DFT results

With PBE, we obtain for a nanosheet of ordered W0.5Mo0.5Te1.25Se0.75 (remark: doubtful: it includes the strain energy of another functional's geometry) a ΔE_mix vs. isostructural 2D WMoTe4 and 2D WMoSe4 of 12.05 meV atom⁻¹. Calculations on a nanosheet of ordered W0.5Mo0.5TeSe with PBEsol yield a ΔE_mix vs. isostructural 2D WMoTe4 and 2D WMoSe4 of 8.730 meV atom⁻¹. Calculations on a nanosheet of ordered W0.5Mo0.5Te0.5Se1.5 with PBEsol yield a ΔE_mix vs. isostructural 2D WMoTe4 and 2D WMoSe4 of -20.62 meV atom⁻¹.